Calculated properties

| compound | case | method | remark | ΔH_r at 298 K [eV] |
|---|---|---|---|---|
| reaction TiCpCl3(g) + 7/2 SiH3N(CH3)2(g) → TiSi2(s) + CpH(g) + 7/2 CH3NCH2(g) + 3/2 SiCl2(g) + 13/2 H2(g) | - | ωB97M(2) with measured sublimation enthalpies and rev-vdW-DF2's formation energy of the solid | the same calculation in ωB97M-V missed its lab check | 7.33 |
| the reaction MoBr4(g) + 10/3 SiH3N(CH3)2(g) → MoSi2(s) + 4/3 SiBr3N(CH3)2(g) + 2 CH3NCH2(g) + 6 H2(g) | - | CCSD(T) with measured sublimation enthalpies and rev-vdW-DF2's formation energy of the solid | - | -2.89 |
| the reaction MoCp(CO)2(NO)(g) + 11/16 CH3CH2OH(g) → Mo(s) + 7/8 CpH(g) + 1/8 CH2CHCCH(g) + 11/16 CH3CHO(g) + 3/2 CO2(g) + 5/8 HCN(g) + 3/16 N2(g) | - | CCSD(T) with measured sublimation enthalpies | - | -0.91 |
| reaction Cu(hfac)(vtms)(g) + 1/2 CH3CH(CH3)OH(g) → Cu(s) + Hhfac(g) + vtms(g) + 1/2 CH3C(CH3)O(g) | Hhfac: hexafluoroacetylacetone (enol), hfac: hexafluoroacetylacetonate, vtms: vinyltrimethylsilane, SiC5H12 | ωB97M-V with measured sublimation enthalpies | this method missed its lab check | 0.29 |
| the reaction Ni(Me-amd)2(g) + Al(C2H5)3(g) → Ni(s) + Al(Me-amd)(C2H5)2(g) + CH3NC(CH3)NCH2(g) + C2H6(g) | Me-amd: N,N'-dimethylacetamidinate | ωB97M-V with measured sublimation enthalpies | this method missed its lab check | -2.21 |
| Ti₅Si₃ deposition via 5 Ti(C₆H₆)₂(g) + 3 Si₂H₆(g) → Ti₅Si₃(s) + 10 C₆H₆(g) + 3 H₂(g) + 3 SiH₄(g) | - | CCSD(T) with measured sublimation enthalpies and rev-vdW-DF2's formation energy of the solid | - | -6.50 |
| reaction Co(iPr-amd)2(g) + 4 SiH2Cl2(g) → CoSi2(s) + 2 SiHCl3(g) + 4 CH3CCH(g) + 2 CH3CN(g) + 8 H2(g) + N2(g) + 2 HCl(g) | iPr-amd: N,N'-diisopropylacetamidinate | ωB97M(2) with measured sublimation enthalpies and rev-vdW-DF2's formation energy of the solid | the same calculation in ωB97M-V missed its lab check | 10.71 |
| Ti(C₆H₆)₂(g) + 1/2 Si₂H₆(g) → TiSi(s) + 2 C₆H₆(g) + 3/2 H₂(g) | - | CCSD(T) with measured sublimation enthalpies and rev-vdW-DF2's formation energy of the solid | - | -1.71 |
| reaction 2 NiCp(NO)(g) + 3 Al(CH3)3(g) + 21/2 H2(g) → Ni2Al3(s) + 2 CpH(g) + 9 CH4(g) + 2 NH3(g) + 2 H2O(g) | - | ωB97M-V with measured sublimation enthalpies and rev-vdW-DF2's formation energy of the solid | this method missed its lab check | -17.23 |
| reaction Cu(hfac)2(g) + 7/3 Al(C2H5)3(g) → CuAl2(s) + 1/3 Al(C2H5)2(hfac)(g) + CF2CCHCCF(g) + 19/3 C2H4(g) + 10/3 CO(g) + 7 HF(g) | hfac: hexafluoroacetylacetonate | ωB97M(2) with measured sublimation enthalpies and rev-vdW-DF2's formation energy of the solid | the same calculation in ωB97M-V missed its lab check | 7.25 |
| the reaction Pt(CH3)3Cp(g) + CH3CH(CH3)OH(g) → Pt(s) + CH3C(CH3)O(g) + 4 C2H2(g) + 4 H2(g) | - | CCSD(T) with measured sublimation enthalpies | - | 7.79 |
| the reaction WOCl4(g) + 2 H2(g) → W(s) + 1/2 O2(g) + 4 HCl(g) | - | CCSD(T) with measured sublimation enthalpies | - | 3.10 |
| reaction 3/2 ScCp2Cl(g) → Sc(s) + 1/2 ScCl3(g) + 15/2 C2H2(g) | - | ωB97M-V with measured sublimation enthalpies | this method missed its lab check | 18.77 |
| the reaction Co(acac)3(g) + 1/3 Si3H8(g) → CoSi(s) + 9/2 C2H4(g) + 6 CO(g) + 17/6 H2(g) | acac: acetylacetonate | ωB97M-V with measured sublimation enthalpies and rev-vdW-DF2's formation energy of the solid | this method missed its lab check | 6.20 |
| reaction 7/6 [Al(N(CH3)2)3]2(g) + TiI4(g) → TiAl(s) + 4/3 AlI3(g) + 7/2 HN(CH3)2(g) + 7/2 CH3NCH2(g) | - | ωB97M(2) with measured sublimation enthalpies and rev-vdW-DF2's formation energy of the solid | the same calculation in ωB97M-V missed its lab check | 7.97 |
| reaction Rh(MeCp)(chd)(g) + 63/2 H2O2(g) → Rh(s) + 12 CO2(g) + 39 H2O(g) | chd: 1,3-cyclohexadiene | ωB97M(2) with measured sublimation enthalpies | the same calculation in ωB97M-V missed its lab check | -104.42 |